First-principles data

| formula | case | functional | remark | result |
|---|---|---|---|---|
| α-cristobalite SiO2(101) with 4.9 single silanols per nm² | reaction O-Hf(NEtMe)3* + H2Se → O-Hf(NEtMe)2(SeH)* + HNEtMe (co-reactant's ligand exchange; following O-H* + Hf(NEtMe)4 → O-Hf(NEtMe)3* + HNEtMe; the grafted Hf is bonded to one O and one OH of the surface), 1.63 nm² cell | rev-vdW-DF2//r2SCAN+rVV10 | r2SCAN+rVV10 missed its lab check on barriers; a lower path may exist | activation barrier (from the adsorbed state) 0.60 eV; transition-state energy (relative to the separated reactants) 0.18 eV |
| Si(001)-(2×1):H surface with SB steps of the nonrebonded type, bare only at the reaction site | reaction Si3H8(g) → Si2H5* + SiH3* (dissociative adsorption) at two neighbouring atoms of a step's edge (bare Si and bare Si), 4.73 nm² surface cell | rev-vdW-DF2//r2SCAN+rVV10 | r2SCAN+rVV10 missed its lab check on barriers; a spin crossing wasn't calculated | activation barrier (from the adsorbed state) 0.41 eV; transition-state energy (relative to the separated reactants) -0.08 eV; reverse barrier 2.41 eV; overall barrier (largest rise from any state to a later one) 0.41 eV |